When KLaPuCl6 (P-31c) is calculated with r²SCAN+U, the width of the fully spin-polarized energy window below the VBM is 4.75 eV and the CBM offset between the two spin channels is 0.08 eV.